Crystal; Space group; Method; Result
hexagonal CuZnAs; P6₃mc; PET-MAD-S 1.6 (machine-learned potential); "stiffness matrix element C44 18.44 GPa; Voigt-Reuss-Hill Poisson ratio ν_VRH 0.320; longitudinal wave speed c_L in a polycrystal 4.389 km s⁻¹; polycrystalline transverse sound velocity 2.256 km s⁻¹; Debye temperature from elastic constants 287.6 K"
BaZrAs2O8; P-3; SevenNet-0 (machine-learned potential); "stiffness matrix element C44 27.68 GPa; Voigt-Reuss-Hill Poisson ratio ν_VRH 0.211; longitudinal wave speed c_L in a polycrystal 3.860 km s⁻¹; polycrystalline transverse sound velocity 2.336 km s⁻¹; Debye temperature from elastic constants 301.1 K"
Sr2AgZn; Fm-3m; LDA; "stiffness matrix element C44 23.38 GPa; Voigt-Reuss-Hill Poisson ratio ν_VRH 0.276; longitudinal wave speed c_L in a polycrystal 3.382 km s⁻¹; polycrystalline transverse sound velocity 1.881 km s⁻¹; Debye temperature from elastic constants 208.6 K"
rhombohedral GaSiP; R3m; PET-OMAD-S (machine-learned potential); "stiffness matrix element C44 40.81 GPa; Voigt-Reuss-Hill Poisson ratio ν_VRH 0.255; estimated Vickers hardness (empirical correlation) 7.045 GPa; longitudinal wave speed c_L in a polycrystal 6.321 km s⁻¹; polycrystalline transverse sound velocity 3.624 km s⁻¹; Debye temperature from elastic constants 441.1 K"
tetragonal La₂InTe; P4/mmm; HISS; stiffness matrix element C44 15.76 GPa
trigonal Al₃B₃As₄Sb₂; P3m1; PBEsol; "stiffness matrix element C44 34.50 GPa; Voigt-Reuss-Hill Poisson ratio ν_VRH 0.284; estimated Vickers hardness (empirical correlation) 6.111 GPa; longitudinal wave speed c_L in a polycrystal 5.383 km s⁻¹; polycrystalline transverse sound velocity 2.957 km s⁻¹; Debye temperature from elastic constants 363.8 K"
PtAlSi; F-43m; PBEsol; "stiffness matrix element C44 53.54 GPa; Voigt-Reuss-Hill Poisson ratio ν_VRH 0.385; longitudinal wave speed c_L in a polycrystal 4.984 km s⁻¹; polycrystalline transverse sound velocity 2.158 km s⁻¹; Debye temperature from elastic constants 286.9 K"
tetragonal NbRuZn₂; P4/mmm; PET-MAD-S 1.6 (machine-learned potential); "stiffness matrix element C44 77.16 GPa; Voigt-Reuss-Hill Poisson ratio ν_VRH 0.371"
SrAg2PbCl6; R-3; PET-OMat-S (machine-learned potential); "stiffness matrix element C44 6.28 GPa; Voigt-Reuss-Hill Poisson ratio ν_VRH 0.400; longitudinal wave speed c_L in a polycrystal 2.850 km s⁻¹; polycrystalline transverse sound velocity 1.163 km s⁻¹; Debye temperature from elastic constants 125.8 K"
trigonal K₂Sn₂PSb; P3m1; MACE-MPA-0 (machine-learned potential); "stiffness matrix element C44 12.14 GPa; Voigt-Reuss-Hill Poisson ratio ν_VRH 0.275; longitudinal wave speed c_L in a polycrystal 3.238 km s⁻¹; polycrystalline transverse sound velocity 1.804 km s⁻¹; Debye temperature from elastic constants 186.6 K"
tetragonal Ca₄GeSe₅; I4; PET-OMAD-S (machine-learned potential); "stiffness matrix element C44 21.40 GPa; Voigt-Reuss-Hill Poisson ratio ν_VRH 0.233; longitudinal wave speed c_L in a polycrystal 4.594 km s⁻¹; polycrystalline transverse sound velocity 2.709 km s⁻¹; Debye temperature from elastic constants 306.5 K"
tetragonal InAlS₂; I4/mcm; HSE06; "stiffness matrix element C44 26.33 GPa; Voigt-Reuss-Hill Poisson ratio ν_VRH 0.216; longitudinal wave speed c_L in a polycrystal 4.434 km s⁻¹; polycrystalline transverse sound velocity 2.667 km s⁻¹; Debye temperature from elastic constants 309.2 K"